Computed values

| Formula | Case | Method | Remark | Net W growth per cycle (100 °C) [atoms/nm²] | Net W growth per cycle (200 °C) [atoms/nm²] | Net W growth per cycle (300 °C) [atoms/nm²] |
|---|---|---|---|---|---|---|
| thermal ALD of W on W(110) from WCl5, then CH3CH2OH | doses: 10 Pa for 2 s then 100 Pa for 10 s, with 5 s purges | a mean-field microkinetic model on RPBE//rev-vdW-DF2 (worse than guessing on published processes) | this model missed its lab check; no growth of W; that may be false, as this functional puts deposition too far uphill | 0.00 | 0.00 | 0.00 |